Computed values

Compound, Case, Method, Restoring force on O at 4.94 fs [eV/Å], Restoring force on O at 10.77 fs [eV/Å], Restoring force on O at 17.06 fs [eV/Å], Restoring force on O at 26.51 fs [eV/Å], Restoring force on O at 38.19 fs [eV/Å], Restoring force on O at 52.41 fs [eV/Å]
rearranged form of bare monoclinic HfO2(001), "recoil ejection of O from the surface, outermost O atom with 2 O-Hf bonds to the surface, 10.43 eV recoil along the outward surface normal, 1.06 nm² cell, 0 K, single trajectory", r²SCAN molecular dynamics, 5.80, 6.15, 3.10, 1.82, 1.11, 0.55